Computed values

- a-Zr0.7Si0.3O2 on SiGe: r²SCAN with hybrid band edges (remark: a learned potential made the glass; this method failed its lab check) conduction-band offset ΔEc (Zr0.7Si0.3O2 relative to SiGe) 1.697 eV, valence-band offset ΔEv (barrier for holes) 3.646 eV
- cubic V(100)/orthorhombic Ag2GeS3(110) stack: r²SCAN+rVV10 with HSE06 band edges (remark: this method failed a lab check: a barrier's change between two metals on one substrate) n-type Schottky barrier 0.17 eV, p-type Schottky barrier 1.46 eV
- Ni on α-Ga2O3(11-20): r²SCAN with HSE06 band edges (remark: this method failed its lab check) n-type Schottky barrier 1.38 eV, p-type Schottky barrier 3.24 eV [experiment: Ni on Ga2O3: Schottky barrier for electrons = 1.13 eV (film, XPS)]
- RuAl(110) on ScN(001) (rock salt structure): r²SCAN+rVV10 with HSE06 band edges n-type Schottky barrier -0.10 eV
- Y(10-10)/ML MoSe2 contact: r²SCAN+rVV10 with HSE06 band edges (remark: this method failed a lab check: a barrier's change between two contacts, against spectra) n-type Schottky barrier 0.818 eV, p-type Schottky barrier 0.987 eV
- orthorhombic ZrSi2(010)/cubic MgRh2O4(100) stack: r²SCAN+rVV10 with HSE06 band edges (remark: this method failed a lab check: a barrier's change between two metals on one substrate) n-type Schottky barrier 1.70 eV, p-type Schottky barrier 1.42 eV
- ErSi on ZnSe(001): r²SCAN with HSE06 band edges (remark: this method failed a lab check: a barrier's change between two contacts on one III–V crystal; this method failed a lab check: a barrier's change between two nitrides or other such compounds on Si or Ge; 4f levels left out) n-type Schottky barrier 0.87 eV, p-type Schottky barrier 1.43 eV
- TeO2(100) (paratellurite structure) with an Ag(001) overlayer: r²SCAN+rVV10 with HSE06 band edges n-type Schottky barrier 1.37 eV
- cubic NiAl(110)/orthorhombic SrSnO3(001) stack: r²SCAN+rVV10 with HSE06 band edges (remark: this method failed a lab check: a barrier's change between two metals on one substrate) n-type Schottky barrier -0.23 eV, p-type Schottky barrier 3.81 eV
- Ni3Si on Si(111), with segregated Ti: r²SCAN with HSE06 band edges (remark: this method failed its lab check) n-type Schottky barrier 0.54 eV, p-type Schottky barrier 0.58 eV
- cubic LuRh2(110)/cubic LaAlO3(110) stack: r²SCAN+rVV10 with HSE06 band edges (remark: this method failed a lab check: a barrier's change between two metals on one substrate) n-type Schottky barrier 0.71 eV, p-type Schottky barrier 4.16 eV
- YRh2 in contact with GaSb(110): r²SCAN with HSE06 band edges (remark: this method failed its lab check) n-type Schottky barrier 0.24 eV, p-type Schottky barrier 0.30 eV